InSb(110) clean surface, reaction Al(CH3)3(g) → Al(CH3)2* + CH3* (dissociative adsorption; Al(CH3)2 goes to the Sb atom and CH3 to the In atom) at two bonded surface atoms (bare In and bare Sb), A = 1.80 nm² per surface cell; r2SCAN+rVV10 (remark: not checked against measurements); reactant adsorption energy (negative if bound): -0.80 eV; reaction energy ΔE, separated reactants → product: -0.75 eV
the aqueous reaction HF + Hf(OH)3(OHfF3) → HfF4 + Hf(OH)4, undissociated molecules at 1 mol/L in pure water, no explicit solvent; DLPNO-CCSD(T)/CBS//B3LYP-D4 plus ωB97M-V/SMD solvation (remark: checked against only a few measurements; the continuum hydrates HF too weakly); Gibbs free energy change for the reaction at 25 °C: -25.4 kJ/mol
the gas-phase ligand exchange BCl2CH2CH3 + Zn(C2H5)2 → BCl(CH2CH3)2 + Zn(C2H5)Cl; transition-state theory with Eckart tunneling on ωB97M-V//ωB97X-D3(BJ) (remark: not checked against measurements); log₁₀ reaction probability per collision (100 °C, high-pressure limit): -7.9; log₁₀ reaction probability per collision (200 °C, high-pressure limit): -7.7; log₁₀ reaction probability per collision (300 °C, high-pressure limit): -7.5; log₁₀ reaction probability per collision (400 °C, high-pressure limit): -7.3
rutile TiO2 (P42/mnm), Mg on Ti's site next to a vacancy of O, charge +1, spin 1/2, about C1 symmetry, nucleus: O with 2 Ti at 1.99 to 2.24 Å and 1 Mg at 2.00 Å, with the most spin; PBEsol on HSE06 geometries (remark: this charge is never the stable one); ¹⁷O hyperfine coupling (A_xx + A_yy + A_zz)/3: -21.2 MHz; anisotropic ¹⁷O hyperfine coupling constant b (A∥ = a + 2b): -80.4 MHz; nuclear quadrupole coupling constant of ¹⁷O: -6.98 MHz; integrated spin magnetization in the atom's Voronoi volume: 0.551 electrons
Zr(CH3)Cp2Cl adsorbed on Al-terminated D023-ZrAl3(110); r2SCAN+rVV10//rev-vdW-DF2 (remark: the same calculation in rev-vdW-DF2 missed its lab check); formation energy (reference phases: Zr(s), CH4(g), HCl(g), H2(g)): 8.86 eV
H-adsorbed GaN(10-10) (θ = 4.1 H/nm², initially adsorbate-free surface), surface area of 0.99 nm² per cell; RPBE//r2SCAN+rVV10; vacuum-level shift ΔE_vac from the unmodified surface, with the slab-interior potential as reference: -0.02 eV
reaction Ti(CH3)Cl3* + Si* → Ti(CH3)Cl2* + SiCl* on Si/Ti-terminated C54-TiSi2(131) (axes a < b < c); optB88-vdW//rev-vdW-DF2 (remark: the same calculation in rev-vdW-DF2 missed its lab check; the barrier may be too low, as DFT didn't follow the whole path); activation energy relative to the separately adsorbed reactants: 0.93 eV
gaseous P(NH2)3, name: triaminophosphine; binary-encounter-Bethe (BEB) theory on Hartree-Fock orbitals with an ωB97M-V threshold (remark: this method missed its lab check); peak total electron-impact ionisation cross-section: 11.0 Å²
α-quartz SiO2 (P3221), Tc on Si's site, net spin 3 μB at charge 0 and 4 μB at charge -1; HISS (remark: such values missed their lab check); emission FWHM at 0 K for electron capture in charge state 0: 0.58 eV; full width at half maximum of the emission band at 0 K for hole capture at charge -1: 0.63 eV
monoclinic HfO2 (P21/c), S on O's site next to W on Hf's site, charge -1, spin 3/2, on the O site with 3 Hf at a mean 2.08 Å, about C1 symmetry, nucleus: Hf with 7 O at 2.05 to 2.31 Å, 3.13 Å from the atom with the most spin; PBEsol on HSE06 geometries; integrated spin magnetization in the atom's Voronoi volume: 0.014 electrons
gaseous MgCp(NHMe), name: (cyclopentadienyl)(methylamido)magnesium; CCSD(T)//ωB97X-D3(BJ) (remark: not checked against measurements); vertical ionization potential: 7.67 eV; first adiabatic ionization energy: 7.40 eV
V_O with added H near the a-La2O3/a-SiO2 interface, distance from interface 1 into the amorphous La2O3: 3.1 Å; HISS (remark: one site in one model; a metastable level in HSE06; the glass itself may hold the carrier; the passivant doesn't stay bonded at the defect; includes a wider rearrangement of the stack; its depth differs with its charge; the same calculation in HSE06 missed its lab check); (+3/+2) charge transition level above the a-La2O3 VBM: 4.39 eV
amorphous-phase Y2Si2O7, reaction Si-O + NH3 → Si-NH2 + H-O of one molecule with one Si-O bond, one 1.61 Å bond selected for a low-lying TS, attacked Si [4 O], leaving O [1 Si, 2 Y], angles 120°, 130° to the bond, product; r2SCAN+rVV10 (remark: a learned potential made the glass; other bonds change too; the attacked bond doesn't fully break); distance of the departing oxygen atom from the attacked silicon atom: 1.76 angstrom; separation between the Si under attack and the incoming molecule's N: 1.88 angstrom; distance between the attacking molecule's nitrogen and the transferring hydrogen: 3.42 angstrom; distance between the leaving-group oxygen and the transferring hydrogen: 0.97 angstrom
bixbyite Y2O3, Cu_Y, charge +1, spin 1/2, on the Y site with 6 O at a mean 2.28 Å, about C1 symmetry, nucleus: O with 1 Cu at 1.90 Å and 3 Y at 2.29 to 2.41 Å, 3.09 Å from the atom with the most spin; HSE06; ¹⁷O principal hyperfine coupling constant (smallest in magnitude): 0.77 MHz; ¹⁷O HFC principal value A_ii (second largest in magnitude): 1.29 MHz; principal component of A(¹⁷O) with the largest absolute value: -9.00 MHz; core contribution to the ¹⁷O Fermi contact term: 2.74 MHz
monoclinic ordered In0.125Al0.875N (Cm, #8), Ba_In, ordered alloy, Δμ_Ba = -2.6 eV and Δμ_In = 0 eV relative to the elemental phases; r2SCAN with HSE06 band edges (remark: not converged with the cell's size; not checked against measurements); defect formation energy of the +1 charge state for E_F at the valence band edge: 5.68 eV; defect formation energy of the -1 charge state for E_F at the valence band edge: 8.85 eV; defect formation energy at mid-gap: 6.59 eV
(Sc, P) co-doped monoclinic HfO2 (P21/c) with 6.25% Sc and 6.25% P on the cation sites, cell and ions relaxed to zero stress, single Hf28Sc2P2O64 SQS cell; HSE06 on r2SCAN+rVV10 geometries (remark: not checked against measurements); calculated energy band gap (counting any defect levels): 5.6 eV